1. the reaction N2H4* → NH2NH* + H* on Mo(321) precovered with 3.0 (CH3)3CN per nm², 1.67 nm² cell: r2SCAN+rVV10//rev-vdW-DF2 (remark: not checked against measurements; the layer rearranges into a lower form than its reference; the layer has a lower arrangement that the search missed; the search may have missed a lower arrangement of the layer) reaction energy (each species adsorbed separately) -1.19 eV
2. low-cristobalite SiO₂(101) with 4.9 single silanol groups per square nanometre, reaction O-W(NtBu)2(NMe2)* + OH → O-W(NtBu)2(OH)* + NMe2 (ligand's substitution by a radical; following O-H* + W(NtBu)2(NMe2)2 → O-W(NtBu)2(NMe2)* + HNMe2; the grafted W is bonded to one O of the surface), slab model with a 1.63 nm² lateral cell: RPBE//r2SCAN+rVV10 (remark: not checked against measurements) reaction energy (from the separated reactants to the separated products) -1.41 eV, reaction energy (from the separated reactants to the separated products, at the best site found) -1.50 eV, reaction energy (from the separated reactants to the adsorbed products, before desorption) -1.55 eV, desorption energy of the gaseous product 0.15 eV